Simulation summary

Within PBE, the W-Al compound WAl in No. 187 (remark: without LO-TO splitting) is found to have a maximum zone-center phonon frequency (no LO-TO splitting) of 365 cm-1. Within SevenNet-l3i5 (machine-learned potential), a sheet of InSe (remark: without LO-TO splitting) is found to have a maximum zone-center phonon frequency (no LO-TO splitting) of 204 cm-1. the Ti-Mo compound TiMo in No. 65 was studied in PBE (remark: without LO-TO splitting), where its maximum zone-center phonon frequency (no LO-TO splitting) equals 229 cm-1. Within PBE, a sheet of TiSnS2Se2 (remark: without LO-TO splitting) is found to have a maximum zone-center phonon frequency (no LO-TO splitting) of 330 cm-1.